DFT results

According to rev-vdW-DF2//r²SCAN+rVV10, HfCl4 adsorbed on a full inhibitor layer of butylamine (bound by BuNH2 → C4H10N* + ½ H2; 6.1 per nm²) on clean Cu(111) (1.48 nm² supercell) (remark: not checked against measurements) has a molecular adsorption energy (negative if bound) of -0.26 eV. According to HSE06-D3(BJ)//r²SCAN+rVV10, TiCl4 adsorbed on a full inhibitor layer of bis(dimethylamino)dimethylsilane (bound by SiMe2(NMe2)2 + H* → SiC4H12N* + C2H7N; 2.1 per nm²) on amorphous SiO$_{2}$ with 4.1×10¹⁴ OH/cm² (1.45 nm² supercell) (remark: not checked against measurements; one patch of a glass that a learned potential made; the slab has a lower form) has a molecular adsorption energy (negative if bound) of -0.65 eV. According to optB88-vdW//r²SCAN+rVV10, MoF6 adsorbed on clean Co(0001) (0.84 nm² supercell) (remark: not checked against measurements) has a molecular adsorption energy (negative if bound) of -1.43 eV. According to optB88-vdW//r²SCAN+rVV10, pentakis(dimethylamido)tantalum adsorbed on a full inhibitor layer of aniline (bound by aniline → C6H6N* + ½ H2; 1.9 per nm²), less one molecule per cell, on bare Ru(0001) (1.57 nm² cell) (remark: not checked against measurements) has a molecular adsorption energy (negative if bound) of -1.37 eV. At the ωB97M-V//r²SCAN+rVV10 level, (benzene)(1,3-cyclohexadiene)ruthenium adsorbed on amorphous HfO$_{2}$ with 6.7×10¹⁴ OH/cm² (1.19 nm² supercell) (remark: not checked against measurements; one patch of a glass that a learned potential made) shows a molecular adsorption energy (negative if bound) of -1.39 eV. According to r²SCAN+rVV10, MoCl5 adsorbed on a full inhibitor layer of trimethoxy(propyl)silane (bound by Si(nPr)(OMe)3 + H* → SiC5H13O2* + CH4O; 1.8 per nm²) on O-terminated TiN(111) with 1 ML O on the sites of the next N layer and H on 1/3 of the O atoms (1.62 nm² supercell) (remark: not checked against measurements; the adsorbed precursor is ionized, so this holds only at about one per cell) has a molecular adsorption energy (negative if bound) of -2.08 eV. According to r²SCAN+rVV10, HfCl4 adsorbed on a full inhibitor layer of (dimethylamino)trimethylsilane (bound by SiMe3(NMe2) + H* → SiC3H9* + C2H7N; 2.7 per nm²) on amorphous Al$_{2}$O$_{3}$ with 7.2×10¹⁴ OH/cm² (1.11 nm² supercell) (remark: not checked against measurements; one patch of a glass that a learned potential made; the slab has a lower form) has a molecular adsorption energy (negative if bound) of -0.77 eV. At the ωB97M-V//r²SCAN+rVV10 level, bis(ethylbenzene)molybdenum adsorbed on m-ZrO$_{2}$($\bar{1}$11) hydroxylated with 4.5 bridging OH nm⁻² (1.33 nm² supercell) (remark: not checked against measurements) shows a molecular adsorption energy (negative if bound) of -1.32 eV. At the HSE06-D3(BJ)//r²SCAN+rVV10 level, HfCl4 adsorbed on a full inhibitor layer of (dimethylamino)trimethylsilane (bound by SiMe3(NMe2) + H* → SiC3H9* + C2H7N; 2.7 per nm²), less one molecule per cell, on amorphous WO3 with 4.1 OH per nm² (a model of tungsten's native oxide) (1.46 nm² cell) (remark: not checked against measurements; one patch of a glass that a learned potential made) shows a molecular adsorption energy (negative if bound) of -1.28 eV. According to ωB97M-V//r²SCAN+rVV10, diethyl sulfide adsorbed on amorphous Si$_{3}$N$_{4}$ with surface densities of 4.3 NH$_{2}$ and 4.3 NH per nm² (1.16 nm² supercell) (remark: not checked against measurements; one patch of a glass that a learned potential made; the slab has a lower form) has a molecular adsorption energy (negative if bound) of -0.71 eV. At the optB88-vdW//r²SCAN+rVV10 level, HfCl4 adsorbed on amorphous InGaZnO$_{4}$ with 6.9×10¹⁴ OH/cm² (1.16 nm² supercell) (remark: not checked against measurements; includes a rearrangement of the surface; one patch of a glass that a learned potential made; the adsorbed molecule has a nearly broken bond; the slab has a lower form) shows a molecular adsorption energy (negative if bound) of -3.08 eV. At the rev-vdW-DF2//r²SCAN+rVV10 level, (cyclopentadienyl)tris(dimethylamido)hafnium adsorbed on a full inhibitor layer of aniline (bound by aniline → C6H6N* + ½ H2; 2.0 per nm²), less one molecule per cell, on clean W(110) (1.48 nm² supercell) (remark: not checked against measurements) shows a molecular adsorption energy (negative if bound) of -1.93 eV.